Simulation summary

hydroxylated (-111) surface of monoclinic HfO<sub>2</sub> with 2.3 terminal and 2.3 bridging OH groups per nm², Cl atom (bonded to Hf of the surface; accepting an H bond from O) of reacted GeCl4 (split into Cl3Ge (on Hf and O) and Cl (on Hf)), adsorbed at an areal density of 0.76/nm² by r2SCAN ΔSCF on r2SCAN+rVV10 geometries (remark: its lab check passed, but had no case like this; other products may be lower) → Cl 2p3/2 binding energy (referenced to the vacuum level of the adsorbate-free surface, calibrated to one measured line) 202.89 eV
pristine TiN(100), Cl atom (in Cl4W; bonded to W, and to Ti of the surface; one of 4 alike) of reacted WCl6 (split into Cl4W (on N and Ti) and 2 × Cl (on Ti)), adsorbed at an areal density of 0.86/nm² by r2SCAN ΔSCF on r2SCAN+rVV10 geometries (remark: its lab check passed, but had no case like this; other products may be lower) → Cl 2p3/2 binding energy (referenced to the Fermi level, calibrated to one measured line) 199.12 eV